First-principles data

Crystal, Space group, Functional, Result
SrCu2Ag, R3m, r2SCAN meta-GGA, ⟨V_Bader⟩(Sr) 21.3 Å³; ⟨V_Bader⟩(Cu) 19.6 Å³; ⟨V_Bader⟩(Ag) 25.8 Å³
Hg3USe2Cl6, C2/m, r2SCAN+rVV10, ⟨V_Bader⟩(Hg) 26.4 Å³; ⟨V_Bader⟩(U) 18.8 Å³; ⟨V_Bader⟩(Se) 27.9 Å³; ⟨V_Bader⟩(Cl) 31.0 Å³
BaRuAsF, P4/nmm, r2SCAN meta-GGA, ⟨V_Bader⟩(Ba) 24.5 Å³; ⟨V_Bader⟩(Ru) 18.9 Å³; ⟨V_Bader⟩(As) 23.9 Å³; ⟨V_Bader⟩(F) 14.9 Å³
VSI, P21/m, r2SCAN+rVV10, ⟨V_Bader⟩(V) 10.3 Å³; ⟨V_Bader⟩(S) 23.4 Å³; ⟨V_Bader⟩(I) 42.8 Å³
Cs3Mg2H7, I4/mmm, r2SCAN meta-GGA, ⟨V_Bader⟩(Cs) 34.9 Å³; ⟨V_Bader⟩(Mg) 6.6 Å³; ⟨V_Bader⟩(H) 13.5 Å³
Ba3PdAg3, C2/m, r2SCAN meta-GGA, ⟨V_Bader⟩(Ba) 31.5 Å³; ⟨V_Bader⟩(Pd) 30.2 Å³; ⟨V_Bader⟩(Ag) 34.5 Å³
Ni4As3Se5, R3, r2SCAN meta-GGA, ⟨V_Bader⟩(Ni) 11.5 Å³; ⟨V_Bader⟩(As) 18.5 Å³; ⟨V_Bader⟩(Se) 20.4 Å³
ordered CaSe0.75S0.25, P4/mmm, r2SCAN+rVV10, ⟨V_Bader⟩(Ca) 13.6 Å³; ⟨V_Bader⟩(Se) 37.1 Å³; ⟨V_Bader⟩(S) 34.6 Å³
C8H24N2O4S, P42/nmc, r2SCAN+rVV10, ⟨V_Bader⟩(C) 9.4 Å³; ⟨V_Bader⟩(H) 5.4 Å³; ⟨V_Bader⟩(O) 16.0 Å³; ⟨V_Bader⟩(N) 7.2 Å³; ⟨V_Bader⟩(S) 3.5 Å³
KHg2AlBr4, P1, r2SCAN+rVV10, ⟨V_Bader⟩(K) 22.6 Å³; ⟨V_Bader⟩(Hg) 39.2 Å³; ⟨V_Bader⟩(Al) 5.3 Å³; ⟨V_Bader⟩(Br) 40.4 Å³
Lu2Te3, Fddd, r2SCAN+rVV10, ⟨V_Bader⟩(Lu) 15.6 Å³; ⟨V_Bader⟩(Te) 43.7 Å³
AgZnIn, P4/nmm, r2SCAN meta-GGA, ⟨V_Bader⟩(Ag) 20.5 Å³; ⟨V_Bader⟩(Zn) 15.2 Å³; ⟨V_Bader⟩(In) 21.8 Å³
Rb4EuBr6, R-3c, r2SCAN+rVV10, ⟨V_Bader⟩(Rb) 29.0 Å³; ⟨V_Bader⟩(Eu) 20.4 Å³; ⟨V_Bader⟩(Br) 43.5 Å³
K3Mg2PuCl9, P-3m1, r2SCAN+U, ⟨V_Bader⟩(K) 23.7 Å³; ⟨V_Bader⟩(Mg) 5.5 Å³; ⟨V_Bader⟩(Pu) 23.8 Å³; ⟨V_Bader⟩(Cl) 33.9 Å³
TiPt7, I4/mmm, r2SCAN meta-GGA, ⟨V_Bader⟩(Ti) 8.5 Å³; ⟨V_Bader⟩(Pt) 16.1 Å³
Ba2CuUO6, I4/m, r2SCAN+U, ⟨V_Bader⟩(Ba) 22.7 Å³; ⟨V_Bader⟩(Cu) 9.4 Å³; ⟨V_Bader⟩(U) 13.6 Å³; ⟨V_Bader⟩(O) 13.4 Å³
theta-Al2O3, -, r2SCAN meta-GGA, ⟨V_Bader⟩(Al) 3.4 Å³; ⟨V_Bader⟩(O) 13.4 Å³
CuFe5O8, F-43m, r2SCAN+U, ⟨V_Bader⟩(Cu) 11.9 Å³; ⟨V_Bader⟩(Fe) 8.0 Å³; ⟨V_Bader⟩(O) 12.2 Å³
BaInPbH, P3m1, r2SCAN+rVV10, ⟨V_Bader⟩(Ba) 29.1 Å³; ⟨V_Bader⟩(In) 27.4 Å³; ⟨V_Bader⟩(Pb) 41.0 Å³; ⟨V_Bader⟩(H) 10.6 Å³
MnCu6Zn2, C2/m, r2SCAN meta-GGA, ⟨V_Bader⟩(Mn) 11.6 Å³; ⟨V_Bader⟩(Cu) 12.4 Å³; ⟨V_Bader⟩(Zn) 12.2 Å³
Fe3Co4, R-3m, r2SCAN meta-GGA, ⟨V_Bader⟩(Fe) 10.9 Å³; ⟨V_Bader⟩(Co) 11.7 Å³
C10H6N2S2, C2/c, r2SCAN+rVV10, ⟨V_Bader⟩(C) 9.7 Å³; ⟨V_Bader⟩(H) 6.1 Å³; ⟨V_Bader⟩(N) 16.3 Å³; ⟨V_Bader⟩(S) 24.9 Å³
La3MnInS7, P63, r2SCAN meta-GGA, ⟨V_Bader⟩(La) 21.0 Å³; ⟨V_Bader⟩(Mn) 11.2 Å³; ⟨V_Bader⟩(In) 17.3 Å³; ⟨V_Bader⟩(S) 27.9 Å³
C14H24Cl12MnN8Nb6, Fm-3m, r2SCAN+rVV10, ⟨V_Bader⟩(Mn) 10.0 Å³; ⟨V_Bader⟩(Nb) 13.6 Å³; ⟨V_Bader⟩(C) 10.7 Å³; ⟨V_Bader⟩(N) 18.7 Å³; ⟨V_Bader⟩(H) 6.0 Å³; ⟨V_Bader⟩(Cl) 27.3 Å³